Calculated properties

With r²SCAN, we obtain for BaCaIr$_2$N$_2$ [P-4m2] a mean Bader charge (Ba) of 1.36 e, a mean Bader charge (Ca) of 1.48 e, a mean Bader charge (Ir) of -0.12 e and a mean Bader charge (N) of -1.30 e.